DFT results

Ba2PtGaAl2 (P4mm) was studied in r2SCAN, where its mean Bader basin volume V_Bader of Ba equals 33.4 Å³, its mean Bader basin volume V_Bader of Pt equals 41.9 Å³, its mean Bader basin volume V_Bader of Ga equals 34.9 Å³ and its mean Bader basin volume V_Bader of Al equals 11.2 Å³. NiRh4Ir7 (P-1) was studied in r2SCAN, where its mean Bader basin volume V_Bader of Ni equals 9.6 Å³, its mean Bader basin volume V_Bader of Rh equals 13.2 Å³ and its mean Bader basin volume V_Bader of Ir equals 14.8 Å³. Cs3Ag2PuCl8 (C2/m) was studied in r2SCAN+U, where its mean Bader basin volume V_Bader of Cs equals 41.5 Å³, its mean Bader basin volume V_Bader of Ag equals 26.0 Å³, its mean Bader basin volume V_Bader of Pu equals 20.0 Å³ and its mean Bader basin volume V_Bader of Cl equals 35.9 Å³. Within r2SCAN+rVV10, Tl3TaSe3S (R3m) is found to have a mean Bader basin volume V_Bader of Tl of 30.2 Å³, a mean Bader basin volume V_Bader of Ta of 15.6 Å³, a mean Bader basin volume V_Bader of Se of 34.1 Å³ and a mean Bader basin volume V_Bader of S of 30.8 Å³. Within r2SCAN+rVV10, Y3SbTe2 (P-3m1) is found to have a mean Bader basin volume V_Bader of Y of 17.1 Å³, a mean Bader basin volume V_Bader of Sb of 41.4 Å³ and a mean Bader basin volume V_Bader of Te of 41.1 Å³. Within r2SCAN+rVV10, LiGeVTe3 (P21/m) is found to have a mean Bader basin volume V_Bader of Li of 3.9 Å³, a mean Bader basin volume V_Bader of Ge of 21.3 Å³, a mean Bader basin volume V_Bader of V of 12.2 Å³ and a mean Bader basin volume V_Bader of Te of 38.1 Å³. Sr2In (Pnma) was studied in r2SCAN, where its mean Bader basin volume V_Bader of Sr equals 25.6 Å³ and its mean Bader basin volume V_Bader of In equals 66.8 Å³. V5Mn4Fe (P4/mmm) was studied in r2SCAN, where its mean Bader basin volume V_Bader of V equals 11.5 Å³, its mean Bader basin volume V_Bader of Mn equals 14.9 Å³ and its mean Bader basin volume V_Bader of Fe equals 15.2 Å³. Within r2SCAN, Sc2W3O12 (P2/c) is found to have a mean Bader basin volume V_Bader of Sc of 8.6 Å³, a mean Bader basin volume V_Bader of W of 8.9 Å³ and a mean Bader basin volume V_Bader of O of 13.4 Å³. Fe3O2(BO3) (P2/m) was studied in r2SCAN+U, where its mean Bader basin volume V_Bader of Fe equals 8.8 Å³, its mean Bader basin volume V_Bader of B equals 1.6 Å³ and its mean Bader basin volume V_Bader of O equals 12.4 Å³. Within r2SCAN+rVV10, CaSnBi (Cmcm) is found to have a mean Bader basin volume V_Bader of Ca of 14.8 Å³, a mean Bader basin volume V_Bader of Sn of 32.5 Å³ and a mean Bader basin volume V_Bader of Bi of 38.8 Å³. C14H18 (P21/c) was studied in r2SCAN+rVV10, where its mean Bader basin volume V_Bader of C equals 9.9 Å³ and its mean Bader basin volume V_Bader of H equals 6.6 Å³. RbNaTeF6 (P312) was studied in r2SCAN, where its mean Bader basin volume V_Bader of Rb equals 28.0 Å³, its mean Bader basin volume V_Bader of Na equals 8.3 Å³, its mean Bader basin volume V_Bader of Te equals 13.5 Å³ and its mean Bader basin volume V_Bader of F equals 18.6 Å³. Within r2SCAN, LaScAg2 (P4/mmm) is found to have a mean Bader basin volume V_Bader of La of 24.9 Å³, a mean Bader basin volume V_Bader of Sc of 12.2 Å³ and a mean Bader basin volume V_Bader of Ag of 28.1 Å³. Cs2Pb2S3 (P21/c) was studied in r2SCAN+rVV10, where its mean Bader basin volume V_Bader of Cs equals 39.0 Å³, its mean Bader basin volume V_Bader of Pb equals 32.3 Å³ and its mean Bader basin volume V_Bader of S equals 34.5 Å³. FeB-type HfSi (Pnma) was studied in r2SCAN, where its mean Bader basin volume V_Bader of Hf equals 14.5 Å³ and its mean Bader basin volume V_Bader of Si equals 19.3 Å³. Within r2SCAN, ScRuSbO6 (P42nm) is found to have a mean Bader basin volume V_Bader of Sc of 8.2 Å³, a mean Bader basin volume V_Bader of Ru of 10.9 Å³, a mean Bader basin volume V_Bader of Sb of 9.2 Å³ and a mean Bader basin volume V_Bader of O of 12.5 Å³. Ni12ZnSb3 (P4/mmm) was studied in r2SCAN, where its mean Bader basin volume V_Bader of Ni equals 11.3 Å³, its mean Bader basin volume V_Bader of Zn equals 10.7 Å³ and its mean Bader basin volume V_Bader of Sb equals 16.0 Å³. YAgTeS (R-3m) was studied in r2SCAN+rVV10, where its mean Bader basin volume V_Bader of Ag equals 21.6 Å³, its mean Bader basin volume V_Bader of Y equals 15.4 Å³, its mean Bader basin volume V_Bader of Te equals 35.8 Å³ and its mean Bader basin volume V_Bader of S equals 28.8 Å³. Within r2SCAN+rVV10, C5H9N2O8Tb (C2221) is found to have a mean Bader basin volume V_Bader of N of 17.5 Å³, a mean Bader basin volume V_Bader of H of 4.6 Å³, a mean Bader basin volume V_Bader of Tb of 13.3 Å³, a mean Bader basin volume V_Bader of C of 6.5 Å³ and a mean Bader basin volume V_Bader of O of 15.4 Å³. Within r2SCAN+rVV10, WP4O13 (P-1) is found to have a mean Bader basin volume V_Bader of W of 8.5 Å³, a mean Bader basin volume V_Bader of P of 3.0 Å³ and a mean Bader basin volume V_Bader of O of 15.4 Å³. SrPd2Si2 (I4/mmm) was studied in r2SCAN, where its mean Bader basin volume V_Bader of Sr equals 17.2 Å³, its mean Bader basin volume V_Bader of Pd equals 20.3 Å³ and its mean Bader basin volume V_Bader of Si equals 17.4 Å³. BaPdAgSb2 (I-4m2) was studied in r2SCAN+rVV10, where its mean Bader basin volume V_Bader of Ba equals 26.9 Å³, its mean Bader basin volume V_Bader of Pd equals 22.8 Å³, its mean Bader basin volume V_Bader of Ag equals 21.2 Å³ and its mean Bader basin volume V_Bader of Sb equals 28.5 Å³. BaSr2Pd9 (R-3m) was studied in r2SCAN, where its mean Bader basin volume V_Bader of Ba equals 23.4 Å³, its mean Bader basin volume V_Bader of Sr equals 17.6 Å³ and its mean Bader basin volume V_Bader of Pd equals 19.7 Å³. Within r2SCAN, HfCuGa (P-6m2) is found to have a mean Bader basin volume V_Bader of Hf of 14.6 Å³, a mean Bader basin volume V_Bader of Cu of 15.9 Å³ and a mean Bader basin volume V_Bader of Ga of 17.7 Å³. TlCuScSe3 (P21/m) was studied in r2SCAN+rVV10, where its mean Bader basin volume V_Bader of Tl equals 28.7 Å³, its mean Bader basin volume V_Bader of Cu equals 13.0 Å³, its mean Bader basin volume V_Bader of Sc equals 10.6 Å³ and its mean Bader basin volume V_Bader of Se equals 30.5 Å³. C13H12Cl2O6Zn (P-1) was studied in r2SCAN+rVV10, where its mean Bader basin volume V_Bader of Zn equals 10.3 Å³, its mean Bader basin volume V_Bader of H equals 6.2 Å³, its mean Bader basin volume V_Bader of C equals 9.1 Å³, its mean Bader basin volume V_Bader of O equals 14.8 Å³ and its mean Bader basin volume V_Bader of Cl equals 31.3 Å³. Within r2SCAN+rVV10, CsPO2S (P-1) is found to have a mean Bader basin volume V_Bader of Cs of 37.9 Å³, a mean Bader basin volume V_Bader of P of 4.5 Å³, a mean Bader basin volume V_Bader of O of 16.7 Å³ and a mean Bader basin volume V_Bader of S of 36.7 Å³. Ti4MnFe (P4/mmm) was studied in r2SCAN, where its mean Bader basin volume V_Bader of Ti equals 12.6 Å³, its mean Bader basin volume V_Bader of Mn equals 19.0 Å³ and its mean Bader basin volume V_Bader of Fe equals 19.2 Å³. Ca2Zn3Al5 (Ibam) was studied in r2SCAN, where its mean Bader basin volume V_Bader of Ca equals 14.5 Å³, its mean Bader basin volume V_Bader of Zn equals 25.6 Å³ and its mean Bader basin volume V_Bader of Al equals 17.7 Å³. Within r2SCAN, LuAuAl (P-62m) is found to have a mean Bader basin volume V_Bader of Lu of 14.9 Å³, a mean Bader basin volume V_Bader of Au of 32.8 Å³ and a mean Bader basin volume V_Bader of Al of 11.7 Å³. Within r2SCAN+rVV10, KC6O3NH2Cl2 (P-1) is found to have a mean Bader basin volume V_Bader of K of 19.2 Å³, a mean Bader basin volume V_Bader of C of 9.2 Å³, a mean Bader basin volume V_Bader of O of 15.5 Å³, a mean Bader basin volume V_Bader of N of 7.3 Å³, a mean Bader basin volume V_Bader of H of 6.1 Å³ and a mean Bader basin volume V_Bader of Cl of 29.8 Å³.